Computed values

| Compound | Space group | System | Method | Remark | Result |
|---|---|---|---|---|---|
| P-for-S substitution in suspended single-layer GeS with puckered (phosphorene-like) structure | - | - | dielectric-dependent range-separated hybrid r²SCAN | such values missed their lab check | donor level (+1/0) above Ev 0.64 eV; donor level (+1/0) below Ec 2.82 eV; charge-state transition energy E(+1/0) on the absolute vacuum scale -5.50 eV; acceptor level (0/-1) above Ev 1.57 eV; acceptor level (0/-1) below Ec 1.89 eV; charge-state transition energy E(0/-1) on the absolute vacuum scale -4.57 eV |
| InAl7N8 | Cm | Cd on In's site, an ordered alloy | DD-RSH-CAM | a lower state may be missing; this method missed its lab check | double donor level (+2/+1) above Ev 0.36 eV; double donor level (+2/+1) below Ec 4.86 eV; donor level (+1/0) above Ev 0.98 eV; donor level (+1/0) below Ec 4.25 eV; acceptor level (0/-1) above Ev 1.55 eV; acceptor level (0/-1) below Ec 3.67 eV |
| α-alumina | R3̄c, No. 167 | Mo incorporated on the Al sublattice, lowest-energy structure taken separately for each charge | DFT-HSE06 | not checked against measurements | acceptor level (0/-1) above Ev 6.68 eV; pressure dependence of the (0/-1) level above EV, d(ET − EV)/dP 11 meV/GPa; pressure coefficient of the (0/-1) transition level relative to the conduction band, as depth below the CBM 40 meV/GPa |
| N on Te's site in free-standing monolayer GaTe | - | - | rev-vdW-DF2 | such values missed their lab check | donor level (+1/0) above Ev -0.16 eV; donor level (+1/0) below Ec 1.61 eV; charge-state transition energy E(+1/0) on the absolute vacuum scale -5.65 eV; acceptor level (0/-1) above Ev 0.67 eV; acceptor level (0/-1) below Ec 0.79 eV; charge-state transition energy E(0/-1) on the absolute vacuum scale -4.83 eV |